crystal & space group & method & result \\
\hline
Y8Zn2Ga & C2/m & r2SCAN & resistivity times mean free path along worst axis 47.0 ×10⁻¹⁶ Ω m²; spin polarisation of current 8 % \\
monoclinic Sr5Sn2 & C2/c & r2SCAN & resistivity times mean free path along worst axis 239 ×10⁻¹⁶ Ω m² \\